Compound & Space group & Case & Theory & Remark & Result \\
\hline
Al1 Ba2 (10$\bar{1}$0) surface & P$\bar{6}$2m & 15.2 Å film & DFT-r2SCAN & - & D(E) averaged from about 0.2 eV below to about 0.2 eV above E$_{F}$ 1.177 states/eV per atom \\
Cs1 K1 Se5 & Cm & neutral missing Se atom (VSe) (site 2 of 3), 28-atom cell & DFT-PBEsol & - & calculated largest energy gap near the Fermi level 0.896 eV; calculated energy gap between occupied and unoccupied states 0.896 eV \\
Cr1 O4 Pd1 (100) surface & Cmmm & 9.4 Å film & TM & doubtful: it includes the strain energy of another functional's geometry & E$_{surf}$ 1.2 J m-2 \\
In1 Ni8 Sc3 & P3m1 & substitutional Lu impurity at the Sc site (LuSc) (next to 1 In, 12 Ni and 3 Sc), 11.1% Lu & DFT-r2SCAN & - & a-axis length 4.854 Å; length of lattice vector c 7.927 Å; ⟨d⟩ from the doped site to its 16 NNs 2.897 Å; per-atom volume change ΔV/V$_{0}$ 0.636 % \\
Au1 Mn4 N2 Ni1 & P$\bar{6}$m2 & - & SevenNet-0 (machine-learned potential) & - & B$_{0}$ 121 GPa \\
S3 Sr1 Y2 (11$\bar{2}$0) surface & P$\bar{3}$m1 & 4.0 Å film & DFT-HSE06 & - & calculated bandgap energy 0.0 eV \\
strontium metaantimonate & C2/m & - & vdW-DF2 & - & average electron effective mass 0.32 mₑ \\
Ge1 Hg1 K2 Se4 & I$\bar{4}$2m & - & HISS & - & calculated bandgap energy 2.8 eV \\
Cu1 In1 Pd2 (100) surface & I4/mmm & 4.1 Å film & DFT-HSE06 & doubtful & D(E) averaged from about 0.2 eV below to about 0.2 eV above E$_{F}$ 0.231 states/eV per atom \\
O5 Sb1 V1 & C2/c & neutral missing vanadium atom (Va$_{\mathrm{V}}$), 28-atom cell & DFT-r2SCAN & - & average displacement of first-nearest-neighbor atoms away from the defect site -0.126 Å; maximum atomic displacement in the host lattice 0.705 Å \\
As1 O3 Sb1 & P2$_{1}$/c & freestanding sheet, 1 layer & HISS & - & electron affinity (EA) 1.3 eV \\
In1 S1 Sb1 Se2 & P3m1 & freestanding sheet, 1 layer & HSE06+D3(BJ) & doubtful & ionization potential (IP) 5.6 eV \\